Calculated properties

| Compound | Space group | Theory | Remark | Formation energy per atom [eV/atom] |
|---|---|---|---|---|
| KGaSSe | C2/m | SCAN+rVV10 | doubtful: it includes the strain energy of another functional's geometry | -0.97 |
| SrSbAs | P3m1 | AM05 | - | -0.58 |